First-principles data

At the DFT-HSE06 level, Na substituting for Zr (15-fold site) in Zr3AlC (space group Cmcm) (1 in 18) shows a ΔE_sub of 3.5 eV.
At the LAK level, Ge substituting for Ga in Ga2Al4AsSb5 (space group Pmm2) (1 in 8) (remark: doubtful: it includes the strain energy of another functional's geometry) shows a ΔE_sub of 1.4 eV.
At the DFT-HSE06 level, a W-for-Nb substitution (W(Nb)) in A15 Nb3In (1 in 24) (remark: doubtful: it includes the strain energy of another functional's geometry) shows a ΔE_sub of 0.7 eV.
According to DFT-PBEsol, a Zr-for-Ir substitution (Zr(Ir)) in rutile-type IrO2 (1 in 8) has a ΔE_sub of -6.6 eV.
At the DFT-r2SCAN level, a Pb-for-Si substitution (Pb(Si)) (site 2 of 3) in CaSiO3-walstromite (1 in 6) (remark: doubtful: two programs disagree under PBEsol) shows a ΔE_sub of 7.9 eV.
At the PET-OMat-S (machine-learned potential) level, a Sn-for-Si substitution (Sn(Si)) (site 13 of 13) in Ge2Si13C (space group No. 8) (1 in 39) shows a ΔE_sub of 0.6 eV.
At the PET-OMat-S (machine-learned potential) level, Au substituting for Pt in RhPt2ZnO6 (space group Cmmm) (1 in 6) shows a ΔE_sub of 1.9 eV.
At the rev-vdW-DF2 level, Sn substituting for Al in MoSi2-type Au2Al (space group I4/mmm) (1 in 16) (remark: doubtful: it includes the strain energy of another functional's geometry) shows a ΔE_sub of 1.6 eV.
At the r2SCAN+D3(BJ)-ATM level, a S-for-O substitution (S(O)) in KTlO2 (space group No. 166) (1 in 26) shows a ΔE_sub of 1.6 eV.
According to r2SCAN+rVV10, Au substituting for P in Ag3PSe4 (space group Pmn21) (1 in 4) has a ΔE_sub of 2.0 eV.
At the DFT-r2SCAN level, an Ag-for-Zn substitution (Ag(Zn)) (site 3 of 3) in Ca2Zn4Ga3Si (space group No. 115) (1 in 12) shows a ΔE_sub of 0.3 eV.
At the optB86b-vdW level, Mo substituting for Mg in antifluorite Mg2Ge (space group Fm-3m) (1 in 32) (remark: doubtful: it includes the strain energy of another functional's geometry) shows a ΔE_sub of 2.9 eV.